Simulation summary

compound, system, theory, remark, result
N on O's site in amorphous InGaZnO4 (cooled at 3 K/ps), "at an O site originally bonded to Zn at 1.97 Å, In at 2.10 Å, In at 2.27 Å, In at 2.45 Å", HISS, "a learned potential made the glass; not checked against measurements, and a related check on crystals missed; a single hole may be bound too weakly; one site in one model", transition level below conduction band (+1/0) 1.54 eV; transition level below conduction band (0/-1) 1.07 eV; transition level above valence band (+1/0) 1.96 eV; transition level above valence band (0/-1) 2.42 eV
O-site N dopant in amorphous InGaZnO (In/Ga/Zn = 1/1/4), "O site, d(O–Ga) = 1.84, 1.88 Å and d(O–Zn) = 2.02, 2.25 Å in the pristine structure", DD-PBE0, "a learned potential made the glass; not checked against measurements, and a related check on crystals missed; a single hole may be bound too weakly; one site in one model; includes a lasting rearrangement of the glass", transition level below conduction band (0/-1) 1.39 eV; transition level above valence band (0/-1) 1.87 eV
interstitial O in a non-crystalline In-Ga-Zn mixed oxide (In:Ga:Zn = 3:1:2 by moles of metal), "site geometry at q = 0: peroxide, O(1)–Ga 1.92 Å, O(1)–Zn 1.98 Å, O(2)–Ga 2.02, 2.09 Å", HISS, "a learned potential made the glass; not checked against measurements, and a related check on crystals missed; one site in one model", transition level below conduction band (0/-2) 0.94 eV; transition level above valence band (0/-2) 2.11 eV
vacancy of B beside a vacancy of N in free-standing monolayer h-BN, -, hybrid DFT (HSE06), the conduction band edge is a weakly bound state; an unsure charge correction; such values missed their lab check, transition level below conduction band (-1/-2) -0.67 eV
O-site F dopant in amorphous InGaZnO (In/Ga/Zn = 3/1/1), "O site, original bond lengths 1.92 Å (Zn), 2.06 Å (In), 2.08 Å (In)", DD-PBE0, "a learned potential made the glass; not checked against measurements; one site in one model; the ion has left its site, so it's more like an interstitial near a neutral vacancy", transition level below conduction band (+1/-1) -0.20 eV
interstitial O in a non-crystalline In-Ga-Zn mixed oxide (In:Ga:Zn = 3:2:1 by moles of metal), "site forming a peroxide O–O dimer in charge state 0, first O bound to In (2.10 Å) and In (2.12 Å), second to Zn (2.18 Å) and In (2.21 Å)", hybrid DFT (HSE06), "a learned potential made the glass; not checked against measurements, and a related check on crystals missed; a single hole may be bound too weakly; one site in one model; a lower form of another sort isn't counted", transition level below conduction band (0/-1) 0.39 eV; transition level below conduction band (-1/-2) 1.27 eV; transition level above valence band (0/-1) 1.79 eV; transition level above valence band (-1/-2) 0.92 eV
interstitial H in a non-crystalline In-Ga-Zn mixed oxide (In:Ga:Zn = 1:1:2 by moles of metal), average over sites, HISS, a learned potential made the glass; not checked against measurements, "transition level below conduction band (+1/-1, counting only the hydride at -1) -0.52 eV"
single H trapped at an O vacancy in amorphous In–Ga–O with an In:Ga cation ratio of 1:5, average over sites, hybrid DFT (HSE06), "a learned potential made the glass; not checked against measurements; the RPA puts such levels lower in energy; some of its traps are shallow in r2SCAN, and may ionise in a larger cell", "transition level below conduction band (+1/-1) -0.35 eV; transition level below conduction band (+1/-1, after any downhill hop at each charge) -0.46 eV"
N on O's site in amorphous In-Ga oxide (In:Ga = 2:1), "at an O site originally bonded to Ga at 1.86 Å, Ga at 1.94 Å, In at 2.26 Å", DD-PBE0, "a learned potential made the glass; not checked against measurements, and a related check on crystals missed; a single hole may be bound too weakly; one site in one model", transition level below conduction band (+1/0) 0.43 eV; transition level below conduction band (0/-1) 1.25 eV; transition level above valence band (+1/0) 2.72 eV; transition level above valence band (0/-1) 1.91 eV
interstitial O in amorphous Ga-Zn oxide (Ga:Zn = 2:1), "at a site where it rests at charge 0 as a peroxide ion, with O bonded to Ga at 1.89 Å, Zn at 2.22 Å, and O bonded to Ga at 1.86 Å, Zn at 2.05 Å", DFT (r2SCAN), "a learned potential made the glass; not checked against measurements, and a related check on crystals missed; a single hole may be bound too weakly; one site in one model", transition level below conduction band (0/-1) 1.34 eV; transition level below conduction band (-1/-2) 1.56 eV; transition level above valence band (0/-1) 0.75 eV; transition level above valence band (-1/-2) 0.53 eV
Cl_O defect in a-In-Zn-O (In/Zn = 1/2), "O site, original bond lengths 1.88 Å (Zn), 2.03 Å (In), 2.05 Å (In)", DFT (r2SCAN), "a learned potential made the glass; not checked against measurements; one site in one model; the ion has left its site, so it's more like an interstitial near a neutral vacancy; includes a lasting rearrangement of the glass; in a larger cell the conduction band may take its electrons", transition level below conduction band (+1/-1) -0.70 eV
"V_O filled by two H in amorphous In-Zn-O, In:Zn = 1:5", average over sites, DFT (r2SCAN), a learned potential made the glass; not checked against measurements; the RPA puts such levels lower in energy, "transition level below conduction band (+2/0) -0.73 eV; transition level below conduction band (+2/0, after any downhill hop at each charge) -0.76 eV"